Relaxed structures from a DFT study of Pt on Zn's site in ZnO (P63mc)

They can include metastable forms and reference structures, such as a clean host or a free molecule. Learned potentials proposed many of the starting structures, and made any amorphous part.

A periodic cell (O70PtZn69, charge -1, net moment 1 μB), relaxed in HSE06:
140
Lattice="0 11.2078 -5.2115 8.0885 -8.4059 -5.2115 -8.0885 -8.4059 -5.2115" pbc="T T T"
O 0.01 -9.359 -13.65
O -0.032 -3.71 -13.606
Zn 0.047 -7.452 -13.142
Zn 1.625 -4.659 -13.085
Zn -1.636 -4.679 -13.018
Zn -3.252 -1.87 -13.01
Zn -0.014 -1.839 -13.008
Zn 3.247 -1.841 -13.018
O -1.634 -10.245 -11.056
O -3.24 -7.47 -11.059
O 0.019 -7.48 -11.119
O 3.24 -7.485 -11.08
O 1.62 -4.663 -11.08
O -4.628 0.636 -11.058
O 1.608 0.94 -11.062
O -0.054 -13.006 -11.03
O 1.617 -10.291 -11.027
O -1.607 -4.698 -11.045
O -3.204 -1.953 -11.04
O -0.008 -1.854 -11.033
O 3.235 -1.857 -11.039
O -1.603 0.949 -11.043
O 4.809 0.944 -11.049
Pt -5.864 2.212 -10.684
Zn -1.591 -6.572 -10.456
Zn 1.623 -6.538 -10.477
Zn 0.005 -3.736 -10.451
Zn -0.159 -14.861 -10.356
Zn 1.616 -12.17 -10.413
Zn -1.663 -12.094 -10.406
Zn 0.002 -9.329 -10.447
Zn -3.223 -3.799 -10.403
Zn 3.234 -3.734 -10.448
Zn -4.862 -1.118 -10.356
Zn -1.646 -0.92 -10.431
Zn 1.617 -0.923 -10.431
Zn 4.872 -0.92 -10.438
Zn -3.227 1.922 -10.408
Zn 0.003 1.88 -10.427
Zn 3.219 1.878 -10.428
Zn 6.478 1.868 -10.436
O -0.009 -9.336 -8.46
O 3.237 -9.339 -8.455
O -1.609 -6.548 -8.475
O 1.615 -6.539 -8.485
O 4.844 -6.536 -8.457
O 0.001 -3.742 -8.466
O 3.234 -3.737 -8.462
O 1.62 -0.931 -8.451
O 4.855 -0.931 -8.452
O -6.425 1.895 -8.486
O -1.641 -12.126 -8.426
O 1.613 -12.138 -8.431
O -3.252 -9.341 -8.449
O -4.863 -6.551 -8.438
O -6.475 -3.764 -8.419
O -3.238 -3.762 -8.428
O 6.466 -3.739 -8.435
O -4.852 -0.977 -8.396
O -1.622 -0.942 -8.449
O -3.197 1.872 -8.423
O 0.011 1.87 -8.448
O 3.235 1.872 -8.446
O 6.467 1.874 -8.445
O -4.828 4.706 -8.416
O -1.6 4.684 -8.435
O 1.618 4.664 -8.446
O 4.838 4.669 -8.441
Zn -4.843 0.932 -7.874
Zn -4.865 -10.297 -7.802
Zn -1.631 -10.253 -7.805
Zn 1.615 -10.262 -7.832
Zn 4.87 -10.257 -7.808
Zn -3.233 -7.472 -7.818
Zn 0.005 -7.47 -7.832
Zn 3.227 -7.471 -7.838
Zn -4.855 -4.693 -7.783
Zn -1.607 -4.688 -7.827
Zn 1.618 -4.677 -7.847
Zn 4.846 -4.673 -7.825
Zn -6.484 -1.892 -7.79
Zn -3.219 -1.893 -7.8
Zn 0.001 -1.875 -7.844
Zn 3.24 -1.869 -7.84
Zn 6.472 -1.863 -7.826
Zn -1.6 0.923 -7.819
Zn 1.623 0.934 -7.822
Zn 4.859 0.935 -7.83
Zn -3.224 3.742 -7.817
Zn 0.002 3.734 -7.81
Zn 3.228 3.732 -7.805
Zn 1.611 6.534 -7.806
Zn -1.596 6.557 -7.796
O 0.028 -7.464 -5.854
O 3.213 -7.466 -5.857
O -3.13 -7.409 -5.86
O 1.618 -4.668 -5.867
O -1.594 -4.643 -5.852
O 0.004 -1.862 -5.868
O 3.234 -1.868 -5.86
O -0.183 9.227 -5.891
O 6.404 -7.459 -5.838
O -6.609 -7.134 -5.837
O -4.831 -4.659 -5.812
O 4.837 -4.661 -5.844
O -3.225 -1.872 -5.829
O -1.616 0.923 -5.844
O 1.616 0.933 -5.847
O -3.24 3.722 -5.836
O -0.012 3.707 -5.836
O 3.229 3.713 -5.828
O -1.634 6.494 -5.828
O 1.595 6.462 -5.832
Zn -4.801 -6.554 -5.189
Zn -1.555 -6.496 -5.198
Zn 1.621 -6.522 -5.21
Zn 4.806 -6.526 -5.206
Zn -3.216 -3.735 -5.197
Zn 0.017 -3.716 -5.218
Zn 3.221 -3.729 -5.222
Zn -4.85 -0.938 -5.226
Zn -1.607 -0.94 -5.211
Zn 1.617 -0.936 -5.233
Zn 4.836 -0.925 -5.212
Zn -0.007 1.847 -5.206
Zn 3.233 1.849 -5.199
Zn -3.241 1.852 -5.229
Zn -1.625 4.648 -5.202
Zn 1.599 4.615 -5.184
Zn 0.005 7.471 -5.216
O 3.226 -3.755 -3.252
O 0.015 -3.741 -3.255
O 1.618 -0.935 -3.27
O -3.217 -3.722 -3.22
O -1.615 -0.922 -3.249
O -0.019 1.87 -3.238
Zn 0.015 -1.861 -2.564
Zn -1.629 0.931 -2.602
Zn 1.593 0.93 -2.582
Zn -0.015 3.723 -2.577

A periodic cell (O70PtZn69), relaxed in HSE06:
140
Lattice="0 11.2078 -5.2115 8.0885 -8.4059 -5.2115 -8.0885 -8.4059 -5.2115" pbc="T T T"
O 0.003 -3.715 -13.651
O -0.139 -9.016 -13.591
Zn -1.634 -4.6 -13.018
Zn 1.637 -4.597 -12.999
Zn -3.24 -1.857 -13.017
Zn 0.005 -1.845 -13.044
Zn 3.226 -1.832 -13.042
Zn 0.014 -7.233 -12.94
O 1.482 -10.353 -11.285
O -1.649 -10.283 -11.052
O -3.216 -7.475 -11.061
O -3.293 -1.876 -11.056
O -0.017 -1.862 -11.063
O 3.217 -1.857 -11.059
O -1.638 0.914 -11.065
O 1.608 0.932 -11.09
O 4.848 0.945 -11.086
O -0.015 -13.103 -11.049
O 3.21 -7.46 -11.024
O 0.004 -7.418 -10.982
O -1.611 -4.648 -11.04
O 1.625 -4.644 -11.023
O -4.894 0.899 -11.049
Zn 1.618 -12.166 -10.496
Zn -0.022 -9.329 -10.502
Zn 0.003 -14.956 -10.418
Zn -1.61 -12.147 -10.435
Zn -1.635 -6.511 -10.397
Zn 1.631 -6.503 -10.375
Zn -3.236 -3.73 -10.405
Zn 0.006 -3.717 -10.404
Zn 3.248 -3.717 -10.407
Zn -1.657 -0.952 -10.419
Zn 1.597 -0.929 -10.433
Zn 4.824 -0.917 -10.435
Zn -3.262 1.826 -10.401
Zn -0.02 1.835 -10.434
Zn 3.225 1.848 -10.439
Zn -6.473 1.88 -10.404
Zn 6.442 1.899 -10.422
Zn -4.872 -0.939 -10.283
O 3.197 -9.365 -8.578
O -1.629 -12.151 -8.454
O 1.613 -12.132 -8.502
O -0.005 -9.354 -8.504
O 4.85 -6.55 -8.454
O -1.528 -0.942 -8.455
O 1.652 -0.926 -8.457
O 4.87 -0.929 -8.459
O 0.009 1.857 -8.459
O 3.244 1.854 -8.465
O 1.623 4.639 -8.454
O 4.831 4.699 -8.469
O -3.237 -9.377 -8.447
O -4.795 -6.609 -8.447
O -1.61 -6.552 -8.422
O 1.625 -6.532 -8.396
O -6.265 -4.024 -8.392
O -3.142 -3.751 -8.438
O 6.46 -3.75 -8.447
O 0.051 -3.741 -8.419
O 3.242 -3.732 -8.423
O -4.523 -0.736 -8.429
O -3.189 1.949 -8.44
O -6.437 1.964 -8.435
O 6.439 1.958 -8.449
O -4.83 4.705 -8.421
O -1.587 4.699 -8.442
Pt -6.861 -2.096 -8.16
Zn 1.61 -10.274 -7.86
Zn 4.818 -10.242 -7.866
Zn 3.245 -7.524 -7.877
Zn -4.868 -10.26 -7.797
Zn -1.608 -10.288 -7.833
Zn -3.199 -7.529 -7.794
Zn 0.007 -7.504 -7.842
Zn -1.55 -4.689 -7.802
Zn 1.65 -4.673 -7.772
Zn 4.86 -4.686 -7.832
Zn -3.169 -1.882 -7.808
Zn 0.051 -1.864 -7.814
Zn 3.264 -1.854 -7.829
Zn 6.508 -1.87 -7.817
Zn -1.634 0.917 -7.844
Zn 1.624 0.934 -7.823
Zn 4.881 0.933 -7.829
Zn -4.834 1.008 -7.799
Zn -0.013 3.707 -7.823
Zn 3.265 3.709 -7.837
Zn -3.212 3.78 -7.796
Zn -1.626 6.548 -7.799
Zn -4.646 -4.776 -7.733
O -0.009 -7.502 -5.853
O 3.244 -7.499 -5.879
O 6.467 -7.456 -5.852
O -1.631 0.929 -5.857
O -0.005 3.71 -5.85
O 3.274 3.703 -5.869
O -0.015 9.394 -5.859
O -6.462 -7.466 -5.841
O -3.231 -7.504 -5.823
O -4.812 -4.701 -5.779
O -1.607 -4.689 -5.822
O 1.621 -4.679 -5.76
O 4.852 -4.672 -5.849
O -3.245 -1.895 -5.824
O -0.003 -1.857 -5.829
O 3.227 -1.853 -5.846
O 1.623 0.942 -5.844
O -3.228 3.749 -5.819
O -1.639 6.548 -5.831
Zn -4.944 -0.983 -5.411
Zn 1.62 -6.603 -5.271
Zn -4.842 -6.571 -5.179
Zn -1.619 -6.564 -5.207
Zn 4.845 -6.539 -5.236
Zn -3.216 -3.74 -5.18
Zn -0.028 -3.711 -5.233
Zn 3.275 -3.707 -5.248
Zn -1.646 -0.928 -5.224
Zn 1.616 -0.92 -5.21
Zn 4.851 -0.929 -5.211
Zn -0.017 1.839 -5.213
Zn 3.256 1.84 -5.204
Zn -3.242 1.865 -5.223
Zn 1.644 4.49 -5.175
Zn -1.598 4.677 -5.201
Zn -0.137 7.592 -5.163
O 1.461 6.447 -5.018
O -3.224 -3.721 -3.21
O -0.003 -3.713 -3.213
O 3.227 -3.726 -3.235
O -1.631 -0.922 -3.247
O 1.617 -0.922 -3.237
O 0.004 1.868 -3.241
Zn 1.61 -4.689 -2.998
Zn -0.009 -1.82 -2.615
Zn -1.611 0.946 -2.615
Zn 1.63 0.958 -2.607
Zn 0.021 3.757 -2.601

A periodic cell (O70PtZn69, charge +2, net moment 2 μB), relaxed in HSE06:
140
Lattice="0 11.2078 -5.2115 8.0885 -8.4059 -5.2115 -8.0885 -8.4059 -5.2115" pbc="T T T"
O -0.106 -9.275 -13.562
O 0.001 -3.738 -13.647
Zn -0.016 -7.348 -12.967
Zn -1.623 -4.652 -13.024
Zn 1.617 -4.649 -13.008
Zn -3.217 -1.879 -13.03
Zn 0.019 -1.864 -13.042
Zn 3.216 -1.864 -13.042
O 1.618 -10.28 -11.308
O -3.224 -7.473 -11.061
O 0.009 -1.876 -11.063
O 3.226 -1.876 -11.063
O -1.621 0.929 -11.067
O 1.617 0.93 -11.071
O 4.855 0.929 -11.067
O -0.011 -13.084 -11.031
O -1.626 -10.289 -11.032
O 0.011 -7.458 -11.021
O 3.223 -7.458 -11.021
O -1.613 -4.668 -11.045
O 1.617 -4.673 -11.036
O -3.238 -1.876 -11.046
O -4.859 0.938 -11.047
Zn 1.617 -12.151 -10.477
Zn -0.003 -9.34 -10.483
Zn 0.002 -14.959 -10.405
Zn -1.622 -12.154 -10.393
Zn -1.625 -6.532 -10.412
Zn 1.617 -6.516 -10.368
Zn -3.224 -3.746 -10.423
Zn 0.006 -3.734 -10.41
Zn 3.228 -3.734 -10.41
Zn -4.747 -0.871 -10.417
Zn -1.593 -0.935 -10.447
Zn 1.617 -0.934 -10.433
Zn 4.827 -0.935 -10.447
Zn -0.001 1.849 -10.429
Zn 3.235 1.849 -10.429
Zn -6.472 1.884 -10.419
Zn -3.219 1.881 -10.433
Zn 6.453 1.881 -10.433
O 1.617 -12.126 -8.507
O 0.017 -9.355 -8.512
O 3.217 -9.355 -8.511
O -4.849 -6.559 -8.459
O -1.607 -0.931 -8.465
O 1.617 -0.924 -8.457
O 4.841 -0.931 -8.465
O -3.226 1.883 -8.453
O -0.001 1.863 -8.453
O 3.235 1.863 -8.453
O 6.46 1.882 -8.453
O -1.613 4.673 -8.451
O 4.847 4.673 -8.451
O -1.614 -12.147 -8.428
O -3.23 -9.348 -8.441
O -1.621 -6.547 -8.441
O 1.617 -6.53 -8.397
O 4.855 -6.547 -8.441
O -6.472 -3.868 -8.358
O -3.237 -3.74 -8.443
O 0.008 -3.736 -8.422
O 3.226 -3.736 -8.422
O 6.47 -3.741 -8.443
O -4.748 -0.867 -8.351
O -6.472 1.872 -8.44
O 1.617 4.642 -8.45
O -4.856 4.667 -8.436
Pt -6.47 -1.877 -8.126
Zn -4.851 -10.252 -7.821
Zn -1.599 -10.272 -7.836
Zn 1.617 -10.278 -7.827
Zn 4.833 -10.272 -7.835
Zn -3.228 -7.489 -7.814
Zn -0.006 -7.498 -7.84
Zn 3.239 -7.498 -7.84
Zn -4.759 -4.752 -7.763
Zn -1.601 -4.688 -7.823
Zn 1.617 -4.667 -7.769
Zn 4.834 -4.688 -7.823
Zn -3.124 -1.915 -7.767
Zn 0.016 -1.858 -7.829
Zn 3.218 -1.858 -7.829
Zn 6.358 -1.915 -7.767
Zn -1.615 0.934 -7.826
Zn 1.617 0.936 -7.825
Zn 4.85 0.934 -7.826
Zn -4.838 1.059 -7.755
Zn -0.02 3.718 -7.832
Zn 3.254 3.718 -7.831
Zn -3.231 3.754 -7.813
Zn -1.637 6.527 -7.819
O -0.014 -7.495 -5.857
O 3.248 -7.494 -5.857
O -1.631 0.933 -5.85
O -6.472 -7.471 -5.845
O -3.242 -7.469 -5.841
O 6.476 -7.469 -5.841
O -4.843 -4.678 -5.819
O -1.629 -4.677 -5.844
O 4.863 -4.677 -5.843
O -3.228 -1.884 -5.82
O -0.005 -1.85 -5.847
O 3.239 -1.85 -5.847
O 1.617 0.941 -5.845
O -3.242 3.738 -5.834
O -0.007 3.735 -5.844
O 3.241 3.735 -5.844
O -1.616 6.53 -5.835
O 0.004 9.343 -5.836
O 1.617 -4.671 -5.746
Zn 1.617 -6.606 -5.274
Zn -0.049 -3.704 -5.256
Zn 3.283 -3.704 -5.255
Zn -4.851 -0.934 -5.271
Zn -4.857 -6.553 -5.193
Zn -1.619 -6.547 -5.221
Zn 4.853 -6.547 -5.221
Zn -3.233 -3.748 -5.182
Zn -1.618 -0.921 -5.2
Zn 1.617 -0.925 -5.218
Zn 4.852 -0.921 -5.2
Zn -0.011 1.846 -5.226
Zn 3.245 1.846 -5.226
Zn -3.23 1.875 -5.2
Zn 1.617 4.541 -5.214
Zn -1.631 4.66 -5.212
Zn -0.107 7.534 -5.205
O 1.618 6.533 -4.939
O -3.24 -3.741 -3.217
O -0.018 -3.727 -3.225
O 3.252 -3.727 -3.225
O -1.625 -0.943 -3.23
O 1.617 -0.94 -3.237
O -0.006 1.846 -3.247
Zn 1.617 -4.677 -3.095
Zn -0.003 -1.847 -2.609
Zn -1.627 0.917 -2.603
Zn 1.617 0.927 -2.609
Zn -0.097 3.654 -2.552

A periodic cell (O70PtZn69, charge -1, net moment 1 μB), relaxed in HSE06:
140
Lattice="0 11.2078 -5.2115 8.0885 -8.4059 -5.2115 -8.0885 -8.4059 -5.2115" pbc="T T T"
O 0.005 -3.715 -13.654
O -0.139 -9.016 -13.597
Zn -1.633 -4.601 -13.02
Zn 1.638 -4.598 -13.002
Zn -3.239 -1.858 -13.019
Zn 0.006 -1.845 -13.046
Zn 3.226 -1.832 -13.043
Zn 0.014 -7.233 -12.944
O 1.48 -10.353 -11.293
O -0.015 -13.101 -11.053
O -1.648 -10.282 -11.055
O -3.215 -7.477 -11.061
O -3.289 -1.876 -11.057
O -0.016 -1.861 -11.066
O 3.216 -1.857 -11.061
O -1.637 0.915 -11.065
O 1.607 0.931 -11.091
O 4.846 0.946 -11.087
O 3.209 -7.462 -11.03
O 0.004 -7.419 -10.987
O -1.609 -4.649 -11.043
O 1.625 -4.645 -11.028
O -4.892 0.903 -11.049
Zn 1.618 -12.163 -10.499
Zn -0.02 -9.329 -10.503
Zn 0.002 -14.954 -10.421
Zn -1.612 -12.146 -10.437
Zn -1.634 -6.511 -10.398
Zn 1.631 -6.504 -10.379
Zn -3.233 -3.73 -10.407
Zn 0.006 -3.717 -10.406
Zn 3.247 -3.717 -10.409
Zn -1.654 -0.952 -10.419
Zn 1.596 -0.929 -10.432
Zn 4.821 -0.916 -10.434
Zn -3.261 1.828 -10.403
Zn -0.018 1.837 -10.433
Zn -6.473 1.883 -10.408
Zn 3.223 1.85 -10.439
Zn 6.44 1.902 -10.424
Zn -4.873 -0.939 -10.294
O 3.197 -9.364 -8.58
O -1.627 -12.151 -8.456
O 1.613 -12.133 -8.505
O -0.004 -9.353 -8.506
O 4.849 -6.55 -8.455
O -1.528 -0.942 -8.455
O 1.651 -0.927 -8.457
O 4.869 -0.93 -8.459
O 0.009 1.856 -8.458
O 3.244 1.853 -8.465
O 6.439 1.957 -8.45
O 4.834 4.698 -8.469
O -3.235 -9.377 -8.448
O -4.794 -6.609 -8.447
O -1.607 -6.551 -8.424
O 1.626 -6.533 -8.402
O -6.264 -4.025 -8.397
O -3.14 -3.751 -8.439
O 6.459 -3.751 -8.447
O 0.051 -3.741 -8.424
O 3.242 -3.732 -8.427
O -4.526 -0.74 -8.437
O -3.189 1.947 -8.441
O -6.436 1.962 -8.438
O 1.623 4.641 -8.447
O -4.829 4.704 -8.424
O -1.588 4.697 -8.442
Pt -6.866 -2.099 -8.17
Zn 1.611 -10.274 -7.861
Zn 4.817 -10.242 -7.866
Zn 3.244 -7.524 -7.874
Zn -4.867 -10.26 -7.799
Zn -1.606 -10.288 -7.832
Zn -3.196 -7.529 -7.795
Zn 0.01 -7.503 -7.84
Zn -1.547 -4.688 -7.801
Zn 1.65 -4.674 -7.775
Zn 4.857 -4.686 -7.83
Zn -3.169 -1.882 -7.811
Zn 0.051 -1.867 -7.812
Zn 3.263 -1.856 -7.826
Zn 6.506 -1.869 -7.82
Zn -1.632 0.917 -7.844
Zn 1.624 0.934 -7.822
Zn 4.88 0.933 -7.829
Zn -4.833 1.004 -7.803
Zn -0.012 3.707 -7.822
Zn 3.265 3.709 -7.837
Zn -3.212 3.779 -7.797
Zn -1.627 6.547 -7.799
Zn -4.644 -4.776 -7.735
O -0.007 -7.5 -5.852
O 3.241 -7.497 -5.879
O 6.466 -7.453 -5.852
O -1.633 0.927 -5.858
O 3.277 3.701 -5.869
O -0.016 9.398 -5.859
O -6.462 -7.463 -5.842
O -3.23 -7.502 -5.824
O -4.812 -4.698 -5.782
O -1.605 -4.687 -5.822
O 1.62 -4.678 -5.769
O 4.85 -4.67 -5.849
O -3.248 -1.893 -5.828
O -0.004 -1.86 -5.828
O 3.227 -1.855 -5.845
O 1.622 0.941 -5.843
O -3.23 3.747 -5.821
O -0.007 3.708 -5.848
O -1.642 6.547 -5.83
Zn -4.947 -0.984 -5.41
Zn 1.62 -6.595 -5.261
Zn -4.841 -6.569 -5.182
Zn -1.617 -6.562 -5.207
Zn 4.842 -6.538 -5.236
Zn -3.214 -3.739 -5.182
Zn -0.022 -3.715 -5.224
Zn 3.267 -3.711 -5.24
Zn -1.647 -0.931 -5.225
Zn 1.615 -0.923 -5.21
Zn 4.85 -0.931 -5.212
Zn -0.019 1.837 -5.213
Zn 3.257 1.839 -5.205
Zn -3.244 1.864 -5.224
Zn 1.645 4.49 -5.181
Zn -1.601 4.676 -5.201
Zn -0.139 7.593 -5.171
O 1.46 6.447 -5.034
O -3.225 -3.721 -3.212
O -0.002 -3.714 -3.207
O 3.226 -3.727 -3.229
O -1.632 -0.921 -3.248
O 1.618 -0.921 -3.237
O 0.003 1.868 -3.241
Zn 1.61 -4.688 -2.94
Zn -0.009 -1.82 -2.616
Zn -1.612 0.946 -2.616
Zn 1.63 0.958 -2.608
Zn 0.021 3.757 -2.604

A periodic cell (O70PtZn69), relaxed in HSE06:
140
Lattice="0 11.2078 -5.2115 8.0885 -8.4059 -5.2115 -8.0885 -8.4059 -5.2115" pbc="T T T"
O 0.026 -9.345 -13.665
O -0.03 -3.712 -13.614
Zn 0.067 -7.44 -13.205
Zn 1.626 -4.625 -13.085
Zn -1.635 -4.678 -13.016
Zn -3.226 -1.893 -13.016
Zn -0.003 -1.837 -13.005
Zn 3.248 -1.837 -13.017
O 0.048 -7.46 -11.186
O -1.621 -10.237 -11.063
O -3.226 -7.469 -11.053
O 3.23 -7.477 -11.116
O 1.624 -4.673 -11.104
O -1.597 0.927 -11.052
O 1.606 0.935 -11.065
O 4.798 0.939 -11.051
O -0.048 -13.006 -11.041
O 1.624 -10.28 -11.042
O -1.594 -4.695 -11.045
O -3.194 -1.947 -11.044
O 0.008 -1.862 -11.034
O 3.232 -1.862 -11.043
O -4.692 0.646 -11.022
Pt -5.978 2.149 -10.696
Zn 0.015 -9.308 -10.473
Zn -1.567 -6.573 -10.474
Zn 1.628 -6.535 -10.462
Zn -0.19 -14.842 -10.359
Zn -1.661 -12.089 -10.416
Zn 1.609 -12.149 -10.415
Zn -3.216 -3.8 -10.412
Zn 0.014 -3.736 -10.439
Zn 3.231 -3.73 -10.437
Zn -4.857 -1.153 -10.363
Zn -1.622 -0.941 -10.416
Zn 1.623 -0.923 -10.412
Zn 4.862 -0.924 -10.431
Zn -3.205 1.878 -10.42
Zn 0.008 1.867 -10.415
Zn 3.21 1.872 -10.414
Zn 6.452 1.871 -10.447
O -6.344 1.942 -8.685
O 0.009 -9.328 -8.485
O 3.243 -9.332 -8.466
O -1.604 -6.551 -8.487
O 1.613 -6.536 -8.486
O 4.83 -6.531 -8.465
O 0.006 -3.731 -8.454
O 3.228 -3.724 -8.451
O 6.484 1.879 -8.455
O -1.612 4.677 -8.453
O 1.61 4.654 -8.451
O -1.631 -12.133 -8.436
O 1.617 -12.136 -8.437
O -3.226 -9.348 -8.437
O -4.855 -6.534 -8.43
O -6.478 -3.759 -8.433
O -3.227 -3.755 -8.437
O 6.455 -3.722 -8.445
O -4.844 -0.978 -8.407
O -1.603 -0.947 -8.434
O 1.625 -0.93 -8.43
O 4.85 -0.928 -8.442
O -3.197 1.872 -8.449
O 0.019 1.858 -8.435
O 3.233 1.861 -8.43
O -4.83 4.704 -8.441
O 4.839 4.655 -8.445
Zn -4.812 0.915 -7.883
Zn -4.778 -10.364 -7.813
Zn -1.589 -10.263 -7.817
Zn 1.625 -10.26 -7.835
Zn 4.864 -10.258 -7.81
Zn -3.223 -7.469 -7.837
Zn 0.007 -7.473 -7.828
Zn 3.223 -7.472 -7.83
Zn -4.848 -4.663 -7.8
Zn -1.601 -4.689 -7.836
Zn 1.618 -4.675 -7.836
Zn 4.843 -4.666 -7.829
Zn -6.478 -1.892 -7.8
Zn -3.207 -1.892 -7.801
Zn 0.02 -1.871 -7.797
Zn 3.239 -1.862 -7.801
Zn 6.479 -1.847 -7.834
Zn -1.597 0.921 -7.818
Zn 1.627 0.924 -7.781
Zn 4.87 0.939 -7.828
Zn -3.229 3.742 -7.822
Zn -0.009 3.73 -7.821
Zn 3.223 3.728 -7.809
Zn -1.604 6.548 -7.807
Zn 1.607 6.518 -7.813
O -3.212 -7.456 -5.862
O -0.007 -7.478 -5.853
O 3.198 -7.473 -5.853
O -1.61 -4.664 -5.856
O 1.609 -4.677 -5.859
O -0.186 9.229 -5.869
O 6.392 -7.456 -5.844
O -6.639 -7.193 -5.806
O -4.845 -4.65 -5.828
O 4.84 -4.66 -5.848
O -3.219 -1.869 -5.832
O 0.036 -1.853 -5.804
O 3.224 -1.861 -5.803
O -1.628 0.922 -5.845
O 1.618 0.914 -5.788
O -3.252 3.721 -5.846
O -0.022 3.708 -5.845
O 3.232 3.714 -5.83
O -1.645 6.494 -5.838
O 1.594 6.458 -5.841
Zn -4.831 -6.518 -5.2
Zn -1.606 -6.524 -5.215
Zn 1.596 -6.536 -5.213
Zn 4.79 -6.527 -5.211
Zn -3.222 -3.733 -5.203
Zn 0.002 -3.735 -5.215
Zn 3.218 -3.747 -5.227
Zn -4.845 -0.932 -5.234
Zn -1.607 -0.938 -5.205
Zn 4.853 -0.923 -5.21
Zn -3.25 1.855 -5.233
Zn -0.022 1.854 -5.216
Zn 3.248 1.855 -5.201
Zn -1.636 4.649 -5.211
Zn 1.593 4.608 -5.198
Zn -0.005 7.45 -5.233
Zn 1.633 -0.933 -5.116
O 3.236 -3.786 -3.25
O -3.22 -3.722 -3.229
O 0.016 -3.737 -3.249
O -1.607 -0.919 -3.24
O -0.044 1.893 -3.241
O 1.681 -0.901 -3.049
Zn -1.648 0.938 -2.605
Zn 1.574 1.037 -2.597
Zn -0.029 3.755 -2.589
Zn -0.012 -1.877 -2.549
